DFT results

Task: estimate the DFT (r2SCAN) result for Si-site Ga (6-fold site) in trigonal zirconium nickel silicide (Zr2Ni12Si7) [P-3, no. 147] (site fraction 1/14).
Answer: substitution energy 0.24 eV

Task: estimate the DFT-PBEsol result for Y-site Sc (8-fold site) in orthorhombic Y3SbO7 [Cmcm, no. 63] (site fraction 1/12).
Answer: substitution energy 1.08 eV

Task: estimate the DFT (LDA) result for In substituting for Ca in orthorhombic CaTiO3 [Pnma] (1 in 8) (remark: doubtful: it includes the strain energy of another functional's geometry).
Answer: substitution energy 5.00 eV

Q: What does r2SCAN-L give for Mo-site Ta (site 3 of 3) in monoclinic niobium molybdenum germanide (Nb6Mo5Ge) [C2/m, no. 12] (site fraction 1/10) (remark: doubtful: it includes the strain energy of another functional's geometry)?
A: The substitution energy is 0.25 eV.